Simulation summary

| crystal | space group | case | functional | result |
|---|---|---|---|---|
| TaCu2Zn | P4mm | - | r2SCAN | V/N 13.6 Å³/atom |
| Sc5Mg4 | P63/mcm | - | r2SCAN | E_f 0.04 eV atom⁻¹ |
| MgSO4·11H2O | P-1 | - | HSE06 | calculated smallest valence-to-conduction band separation at the same k-point 7.15 eV; calculated electronic band gap E_g with SOC included 7.10 eV |
| Na2Sr2Tl | I4/mmm | - | r2SCAN | DOS at the Fermi level 0.59 per eV per atom |
| NiSi(BO3)2 | R-3 | - | r2SCAN+U | elastic stiffness constant C15 -2.9 GPa |
| ZrSe2 | P21/m | - | r2SCAN with spin–orbit coupling | valence-band spin splitting 0.00 meV; valence-band linear Rashba/Dresselhaus spin-splitting coefficient 0.00 eV Å; spin-orbit-induced spin splitting in the conduction band 0.00 meV; conduction-band spin-splitting coefficient α 0.00 eV Å |
| Ti3SnH | Pm-3m | - | r2SCAN | Fermi-level DOS projected onto Ti 3d orbitals (per eV per Ti atom) 1.32; Fermi-level DOS projected onto Sn 5s orbitals (per eV per Sn atom) 0.013; Fermi-level DOS projected onto Sn 5p orbitals (per eV per Sn atom) 0.28; Fermi-level DOS projected onto H 1s orbitals (per eV per H atom) 0.005 |
| YIrPdSi2 | I-4m2 | - | r2SCAN | lightness (L*) 78; CIELAB a* -4; b* (CIELAB color) 8; C* 9 |
| BaNi2P2 | I4/mmm | - | r2SCAN | interband ε_2 at 0.5 eV 38; interband ε_2 at 0.75 eV 20; interband ε_2 at 1 eV 10; interband ε_2 at 1.25 eV 6.9; interband ε_2 at 1.5 eV 7.8; interband ε_2 at 2 eV 5.1 |
| SrLa2H8 | Immm | - | r2SCAN | electron effective mass 1.10 m0 |
| Rh5GaAl2 | Pbam | - | r2SCAN | spectral width of the hyperbolic regime 0.00 eV; average interband contribution to Im(ε) in the 800–2500 nm range 53 |
| Sc11Ge10 | I4/mmm | - | r2SCAN | bulk modulus K 92 GPa |
| Cu2ICl3 | Pm | - | r2SCAN+rVV10 | NN Cu–Cl separation 2.28 Å; NN Cu–I separation 2.58 Å |
| YAu2Zn | Fm-3m | - | r2SCAN | NN Au–Zn separation 2.94 Å; NN Y–Au separation 2.94 Å |
| Sc2MgPd2Zn2 | C2/m | - | r2SCAN | electric field gradient V_zz at Zn -2.61 ×10²¹ V/m²; electric field gradient asymmetry η at the zinc nucleus 0.03; unsigned quadrupole coupling constant (QCC) of Zn 7.71 MHz; max. NQR freq. (Zn) 2.31 MHz |
| LaCoSn5 | P4/mmm | - | r2SCAN | net magnetization 0.00 μB per atom |
| Sn4SbSeS2 | P2/m | - | r2SCAN+rVV10 | R at λ = 450 nm 62 %; R at λ = 550 nm 65 %; R at λ = 633 nm 66 %; R at λ = 650 nm 65 % |
| MgHf5Co6 | Immm | - | r2SCAN | NN Hf–Co separation 2.68 Å; NN Mg–Co separation 2.76 Å |
| Sc2IBr3 | C2/m | - | r2SCAN+rVV10 | net magnetization 0.00 μB per atom |
| La2IrCu2 | C2/m | 193Ir Mössbauer spectrum | r2SCAN | iridium isomer shift referenced to metallic iridium 2.20 mm/s |
| C14H12Cl3N5Os | C2/c | - | r2SCAN+rVV10 | NN Os–Cl separation 2.36 Å |
| BaBiAsO6 | P312 | - | r2SCAN | energy spacing of the two uppermost valence bands 0.00 eV |
| Ti2Cu2GeSiAs2 | P-4m2 | - | r2SCAN | Fermi-level DOS projected onto As 4p orbitals (per eV per As atom) 0.11 |
| MoPt | Amm2 | - | r2SCAN | plasma energy 3.58 eV; rms electron group velocity at E_F 3.17 ×10⁵ m/s; λ × ρ_0 13.6 ×10⁻¹⁶ Ω m²; smallest principal plasma frequency 3.42 eV; ħω_p (max) 3.73 eV; ρλ product along the best axis 12.2 ×10⁻¹⁶ Ω m² |
| CoNi2Zn | Pmmm | - | r2SCAN | electric field gradient V_zz at Co 3.98 ×10²¹ V/m²; electric field gradient asymmetry η at the cobalt nucleus 0.18; unsigned quadrupole coupling constant (QCC) of Co 40.5 MHz; max. NQR freq. (Co) 8.64 MHz; electric field gradient V_zz at Ni 2.12 ×10²¹ V/m²; electric field gradient asymmetry η at the nickel nucleus 0.70 |
| CsHoIn2Br6 | R3 | - | r2SCAN+rVV10 | electron effective mass 1.10 m0 |
| TlMgScTe3 | P21/m | - | r2SCAN+rVV10 | calculated smallest valence-to-conduction band separation at the same k-point 1.27 eV; calculated electronic band gap E_g with SOC included 0.97 eV |
| Co2Nb2O7 | C2/m | - | r2SCAN+U | m*_h,b 3.6 m0; c-axis hole effective mass 9.6 m0; hole effective mass perpendicular to the bc plane 16 m0 |
| Hg3(SO4)2(OH)2·H2O | C2/c | - | r2SCAN+rVV10 | calculated bandgap 2.33 eV |
| BaMoCoP2 | I-4m2 | - | r2SCAN | ρλ along the worst axis 70.7 ×10⁻¹⁶ Ω m² |
| Bi3InSe6 | P21/m | - | r2SCAN+rVV10 | elastic stiffness constant C11 53.6 GPa; elastic stiffness constant C12 12.8 GPa; elastic stiffness constant C13 15.6 GPa; elastic stiffness constant C22 81.8 GPa; elastic stiffness constant C23 25.7 GPa; elastic stiffness constant C33 40.2 GPa |
| Tl4FeCl6 | Cc | - | r2SCAN+U+rVV10 | E_f -1.13 eV atom⁻¹ |